{"compound": "HfTiO4", "space_group": "I-4m2", "system": "V substituting for Ti, 1 in 5", "method": "hybrid DFT (HSE06)", "remark": "doubtful", "calculated width of the largest electronic gap close to E_F [eV]": 2.728, "observed": "HfTiO4 (orthorhombic, Pbcn): optical gap = 3.42 eV (film, annealed, indirect allowed transition, XPS Hf:Ti 0.38:0.62, optical absorption)"}